[binary-encounter-Bethe (BEB) theory on G0W0 levels//ωB97X-D3(BJ)] gaseous AlCl(OH), name: chloro(hydroxo)aluminium (remark: not checked against measurements): total electron-impact ionization cross section at 70 eV = 8.42 Å², total electron-impact ionization cross section at 100 eV = 8.08 Å², total electron-impact ionization cross section at 200 eV = 6.29 Å², total electron-impact ionization cross section at 500 eV = 3.64 Å², total electron-impact ionization cross section at 1000 eV = 2.19 Å²
[binary-encounter-Bethe (BEB) theory on G0W0 levels//ωB97X-D3(BJ)] gaseous TiCp(NH2)3, name: triamido(cyclopentadienyl)titanium (remark: not checked against measurements): total electron-impact ionization cross section at 70 eV = 25.7 Å², total electron-impact ionization cross section at 100 eV = 24.9 Å², total electron-impact ionization cross section at 200 eV = 19.8 Å², total electron-impact ionization cross section at 500 eV = 11.6 Å², total electron-impact ionization cross section at 1000 eV = 7.07 Å²
[binary-encounter-Bethe (BEB) theory on Hartree-Fock orbitals with an ωB97M-V threshold] gaseous Zr(OMe)3(OSiMe3), name: trimethoxo(trimethylsiloxo)zirconium (remark: not checked against measurements): total electron-impact ionization cross section at 70 eV = 29.5 Å², total electron-impact ionization cross section at 100 eV = 29.3 Å², total electron-impact ionization cross section at 200 eV = 23.9 Å², total electron-impact ionization cross section at 500 eV = 14.3 Å², total electron-impact ionization cross section at 1000 eV = 8.73 Å²
[binary-encounter-Bethe (BEB) theory on G0W0 levels//ωB97X-D3(BJ)] gaseous Pd(OAc)2, name: bis(acetato)palladium (remark: not checked against measurements): total electron-impact ionization cross section at 70 eV = 21.3 Å², total electron-impact ionization cross section at 100 eV = 21.5 Å², total electron-impact ionization cross section at 200 eV = 18.2 Å², total electron-impact ionization cross section at 500 eV = 11.2 Å², total electron-impact ionization cross section at 1000 eV = 6.95 Å²
[binary-encounter-Bethe (BEB) theory on G0W0 levels//ωB97X-D3(BJ)] gaseous C6H5F, name: fluorobenzene (remark: not checked against measurements): total electron-impact ionization cross section at 70 eV = 14.2 Å², total electron-impact ionization cross section at 100 eV = 14.0 Å², total electron-impact ionization cross section at 200 eV = 11.4 Å², total electron-impact ionization cross section at 500 eV = 6.83 Å², total electron-impact ionization cross section at 1000 eV = 4.18 Å²
[binary-encounter-Bethe (BEB) theory on G0W0 levels//ωB97X-D3(BJ)] gaseous SbF2, name: antimony difluoride (remark: not checked against measurements): total electron-impact ionization cross section at 70 eV = 6.20 Å², total electron-impact ionization cross section at 100 eV = 6.26 Å², total electron-impact ionization cross section at 200 eV = 5.31 Å², total electron-impact ionization cross section at 500 eV = 3.32 Å², total electron-impact ionization cross section at 1000 eV = 2.06 Å²
[binary-encounter-Bethe (BEB) theory on G0W0 levels//ωB97X-D3(BJ)] gaseous BHF, name: fluorohydridoboron (remark: not checked against measurements): total electron-impact ionization cross section at 70 eV = 3.32 Å², total electron-impact ionization cross section at 100 eV = 3.36 Å², total electron-impact ionization cross section at 200 eV = 2.85 Å², total electron-impact ionization cross section at 500 eV = 1.78 Å², total electron-impact ionization cross section at 1000 eV = 1.11 Å²
[binary-encounter-Bethe (BEB) theory on G0W0 levels//ωB97X-D3(BJ)] gaseous AlMe3(NH3), name: amminetrimethylaluminium (remark: not checked against measurements): total electron-impact ionization cross section at 70 eV = 17.1 Å², total electron-impact ionization cross section at 100 eV = 16.3 Å², total electron-impact ionization cross section at 200 eV = 12.5 Å², total electron-impact ionization cross section at 500 eV = 7.14 Å², total electron-impact ionization cross section at 1000 eV = 4.28 Å²
[binary-encounter-Bethe (BEB) theory on G0W0 levels//ωB97X-D3(BJ)] gaseous Si(allyl)Me3, name: (allyl)trimethylsilane (remark: not checked against measurements): total electron-impact ionization cross section at 70 eV = 21.4 Å², total electron-impact ionization cross section at 100 eV = 20.5 Å², total electron-impact ionization cross section at 200 eV = 15.9 Å², total electron-impact ionization cross section at 500 eV = 9.13 Å², total electron-impact ionization cross section at 1000 eV = 5.48 Å²
[binary-encounter-Bethe (BEB) theory on G0W0 levels//ωB97X-D3(BJ)] gaseous SiCl(OMe), name: chloro(methoxo)silicon (remark: not checked against measurements): total electron-impact ionization cross section at 70 eV = 11.3 Å², total electron-impact ionization cross section at 100 eV = 10.9 Å², total electron-impact ionization cross section at 200 eV = 8.56 Å², total electron-impact ionization cross section at 500 eV = 4.97 Å², total electron-impact ionization cross section at 1000 eV = 3.00 Å²
[binary-encounter-Bethe (BEB) theory on G0W0 levels//ωB97X-D3(BJ)] gaseous Mo(NtBu)Br2, name: dibromo(tert-butylimido)molybdenum (remark: not checked against measurements): total electron-impact ionization cross section at 70 eV = 27.3 Å², total electron-impact ionization cross section at 100 eV = 26.1 Å², total electron-impact ionization cross section at 200 eV = 20.3 Å², total electron-impact ionization cross section at 500 eV = 11.7 Å², total electron-impact ionization cross section at 1000 eV = 7.03 Å²
[binary-encounter-Bethe (BEB) theory on G0W0 levels//ωB97X-D3(BJ)] gaseous GeMeEt, name: ethyl(methyl)germanium (remark: not checked against measurements): total electron-impact ionization cross section at 70 eV = 13.7 Å², total electron-impact ionization cross section at 100 eV = 12.9 Å², total electron-impact ionization cross section at 200 eV = 9.79 Å², total electron-impact ionization cross section at 500 eV = 5.55 Å², total electron-impact ionization cross section at 1000 eV = 3.31 Å²
[binary-encounter-Bethe (BEB) theory on G0W0 levels//ωB97X-D3(BJ)] gaseous Ni(OH)(dmamp), name: (1-dimethylamino-2-methyl-2-propoxo)(hydroxo)nickel (remark: not checked against measurements): total electron-impact ionization cross section at 70 eV = 25.9 Å², total electron-impact ionization cross section at 100 eV = 26.1 Å², total electron-impact ionization cross section at 200 eV = 22.0 Å², total electron-impact ionization cross section at 500 eV = 13.7 Å², total electron-impact ionization cross section at 1000 eV = 8.55 Å²
[binary-encounter-Bethe (BEB) theory on G0W0 levels//ωB97X-D3(BJ)] gaseous GaH3(NCMe), name: (acetonitrile)trihydridogallium (remark: not checked against measurements): total electron-impact ionization cross section at 70 eV = 10.9 Å², total electron-impact ionization cross section at 100 eV = 10.6 Å², total electron-impact ionization cross section at 200 eV = 8.62 Å², total electron-impact ionization cross section at 500 eV = 5.30 Å², total electron-impact ionization cross section at 1000 eV = 3.32 Å²
[binary-encounter-Bethe (BEB) theory on G0W0 levels//ωB97X-D3(BJ)] gaseous ZnMe(OEt), name: ethoxo(methyl)zinc (remark: not checked against measurements): total electron-impact ionization cross section at 70 eV = 13.6 Å², total electron-impact ionization cross section at 100 eV = 13.6 Å², total electron-impact ionization cross section at 200 eV = 11.5 Å², total electron-impact ionization cross section at 500 eV = 7.26 Å², total electron-impact ionization cross section at 1000 eV = 4.57 Å²
[binary-encounter-Bethe (BEB) theory on G0W0 levels//ωB97X-D3(BJ)] gaseous Al(O)Me, name: methyloxoaluminium (remark: not checked against measurements): total electron-impact ionization cross section at 70 eV = 8.32 Å², total electron-impact ionization cross section at 100 eV = 8.05 Å², total electron-impact ionization cross section at 200 eV = 6.35 Å², total electron-impact ionization cross section at 500 eV = 3.71 Å², total electron-impact ionization cross section at 1000 eV = 2.24 Å²